r2SCAN gives H₂HfS₂ (space group C2/m, monoclinic) (remark: doubtful) a reciprocal of the direction-averaged inverse hole effective mass of 0.402 m₀. LDA gives Ba₄Co (space group Fdd2, orthorhombic) an average DOS within approximately ±0.2 eV of the Fermi level of 0.892 states/eV per atom. LDA gives PoSe₂ (space group R-3m, rhombohedral) (remark: doubtful: the gap is so narrow that the bands may be crossed or inverted) a calculated VBM–CBM gap of 0.14 eV. PET-MAD-S 1.6 (machine-learned potential) predicts that Ag₂BaO₃SeSi (space group Cmm2, orthorhombic) (+2% (100) biaxial strain) has an E_strained − E_unstrained of 3.871 meV per atom and an average of the two in-plane principal stresses (tension taken as positive) of 1.689 GPa. PBEsol gives η-Mn₃N₂ (antiferromagnetic order between adjacent (100) planes) a V/N of 9.2 Å3/atom. LDA gives AuCo₂Lu₂Mg₃Y (space group Amm2, orthorhombic) (lattice parameters set to Mg₃YLu₂Ir₂Au values) an average DOS within approximately ±0.2 eV of the Fermi level of 0.792 states/eV per atom. PBEsol gives AlCo₅Cu (space group I4mm, tetragonal) an average DOS within approximately ±0.2 eV of the Fermi level of 1.074 states/eV per atom, a spin polarization near the Fermi level of -63.48 % and a largest local magnetic moment (spin contribution) of 1.714 μB. PET-OMAD-S (machine-learned potential) predicts that Sc2NbSb (space group Ama2) has a V/N of 20.1 Å3/atom. PBEsol gives Pb₅Se₇ (space group C2/m, monoclinic) an enthalpy of formation of -0.27 eV atom⁻¹. optPBE-vdW gives C₁₂H₁₂Br₁₂ (space group P-1, triclinic) a calculated VBM–CBM gap of 2.99 eV. r2SCAN predicts that AgH₆Sb (space group P4/mmm, tetragonal) (P4/mmm ordered phase, 33% dissimilar pairs) has a V/N of 13.1 Å3/atom. r2SCAN gives Al₄Ga₂PSb₅ (space group P3m1, trigonal) an absorption edge at α = 10 μm⁻¹ of 2.383 eV, a reflectance at 589 nm of 35.83 %, a n(589 nm) of 3.964, an extinction coefficient κ (λ = 589 nm) of 0.261 and an extinction coefficient κ (λ = 193 nm) of 2.398. r2SCAN predicts that B₂In₃P₅ (space group P4/mmm, tetragonal) has a calculated VBM–CBM gap of 0.00 eV. HSE06+D3 gives C₁₂H₁₀Cl₂HgN₂O₄ (space group P-1, triclinic) (P = 1 GPa) a calculated VBM–CBM gap of 3.32 eV. r2SCAN predicts that CoNb6 (space group I4/mmm) (-0.75% uniaxial strain along [001]) has an a-axis lattice constant of 3.257 Å, a c of 22.15 Å, a mass per unit volume of 8.715 g/cm³, an average distance from each atom to its closest neighbor of 2.767 Å, a distance from cobalt to the closest atom in its first coordination shell of 2.712 Å and a first-shell Co bond distance (max.) of 2.712 Å. HSE06+D3 gives C12H8N2O4 (space group P-1) (at 1 GPa) a calculated Eg (direct) of 3.537 eV and a reciprocal of the direction-averaged inverse hole effective mass of 3.801 m₀. HISS+SOC predicts that Ta4IrCu3 (space group Pmmm) has a calculated VBM–CBM gap of 0.00 eV. rVV10 gives Al₄Br₆CO (space group R3m, rhombohedral) a mass per unit volume of 2.889 g/cm³, an average distance from each atom to its closest neighbor of 2.099 Å, an a-axis lattice constant of 12.80 Å, a c of 7.482 Å and a mean first-shell distance ⟨R⟩ for the Br site of 2.331 Å. LDA (VWN) gives As₂Te₃W (space group P-3m1, trigonal) an average DOS within approximately ±0.4 eV of the Fermi level of 0.526 states/eV per atom. PET-OMat-S (machine-learned potential) gives B20 AlPt a polycrystalline P-wave velocity of 4.758 km/s, a S-wave velocity of the polycrystalline material of 2.438 km/s and a θD from the mean sound velocity of 330.9 K. r2SCAN gives Ag₂S₄SbSc (space group P2/m, monoclinic) a V/N of 20.3 Å3/atom. PBEsol gives Al₂SSe₂ (space group Cc, monoclinic) ([001] axis strained uniaxially by +0.5%) a V/N of 23.7 Å3/atom. LDA gives Be₂Hf (space group P6/mmm, hexagonal) (under uniaxial strain of +2.25% in the [11-20] direction, other dimensions fixed) an average DOS within approximately ±0.2 eV of the Fermi level of 0.568 states/eV per atom and a ⟨vF⟩ of 4.676 10⁵ m/s. PET-OMAD-S (machine-learned potential) predicts that Pb2Bi2S5 (space group P3m1) (P3m1 order with 21% unlike pairs) (remark: doubtful: it includes the strain energy of another functional's geometry) has an enthalpy of formation of -0.39 eV atom⁻¹.